Formula & Symmetry & Case & Theory & Remark & Result \\
\hline
SiH$_{2}$I$_{2}$* dissociation into SiHI$_{2}$* and H* on Si-terminated TaSi$_{2}$(10$\bar{1}$2) with 6.5 preadsorbed I atoms per nm² & - & surface cell area 1.53 nm² & harmonic transition-state theory on RPBE//rev-vdW-DF2 & the surface itself rearranges; an adsorbed state may be short-lived; it may split as it lands; the barrier may be far too high, as the path may not begin at the reactant's lowest pose; the search may have missed a lower arrangement of the layer; a lower path, on which other bonds change too, may exist; the reactant is unbound in this method, so this means little & log10 of the rate constant of the forward reaction in s⁻¹ at 200 °C -22.8; log10 of the rate constant of the forward reaction in s⁻¹ at 300 °C -16.6; log10 of the rate constant of the forward reaction in s⁻¹ at 400 °C -12.3 \\
In-Ga-Zn oxide (amorphous, 1:4:1 metal atomic ratio) & - & O atom (bonded to 2 In, 1 Ga and 1 Zn; to 1 In, 1 Ga and 1 Zn without the defect; 2.68 Å from the defect) at an O vacancy holding two H (charge +2; as one H on metal and a hydroxyl; the missing O was bonded to 1 In, 1 Ga and 2 Zn; nearest metals Zn at 1.9 Å, Zn at 2.0 Å, Ga at 2.2 Å, In at 2.4 Å and Ga at 3.5 Å) & r2SCAN & not checked against measurements; a learned potential made the glass; the structure isn't a minimum in HSE06; without the cell's charged background, about 0.2 eV higher per unit of positive charge; with the core hole its sign may differ & initial-state O 1s binding energy relative to the average for oxygen in the defect-free film 0.07 eV; O 1s BE shift (initial state only, same atom, defective minus pristine) 0.04 eV \\
Ir(111), with a quarter layer of O in fcc hollows (2×2) & - & surface Ir atom (bonded to 9 Ir, and to N of the adsorbate; 1.2 Å below the adsorbate-free surface's top heavy atom) beside intact adsorbed NH, coverage 0.98 per nm² & r2SCAN+rVV10 & - & d$_{min}$(Ir–Ir) 2.69 Å; longest Ir–Ir bond length 2.78 Å; bond length between surface Ir and adsorbate N 1.99 Å \\
HfO$_{4}$Zr & Pc, #7 & nearest-neighbor $\mathrm{Al_{Zr}}$–$\mathrm{W_{Hf}}$ pair, polar orthorhombic phase, Hf and Zr in alternate (001) planes, charge -1, spin 1, about C1 symmetry, nucleus: Al with 6 O at 1.89 to 2.08 Å, part of the defect, 3.19 Å from the atom with the most spin & DD-PBE0 on HSE06 geometries & - & ²⁷Al nuclear quadrupole coupling constant (NQCC) 2.53 MHz; Voronoi spin population of the atom 0.005 electrons \\